DFT results

interstitial H near the SiO2/Si(111) interface, 2.0 Å into the amorphous SiO2 from interface 1, bonded to 1 O at charge +1, bonded to 1 Si at charge -1 by r²SCAN (remark: one site in one model; shallow levels aren't counted; its rebonding leaves an atom further out short of a bond; the defect moves or rebonds away from this site; its depth differs with its charge) → q(E_F = E_VBM), Si 1 e, stable charge state with the Fermi level at the conduction band minimum of Si -1 e